DFT results

crystal & case & method & Nb–O distance to the leaving group [Å] & magnitude of the imaginary vibrational frequency [1/cm] \\
\hline
TS2 for cleavage of the Nb–O bond of the Nb2O5 model cluster NbO(OH)2-ONbO(OH)2 by HCl in water & 3 further explicit waters, etchant at 1 mol/L, its parts already together, a path on which the metal first binds the new group; at this point: Nb-O breaks & B3LYP-D4/C-PCM & 3.166 & 48 \\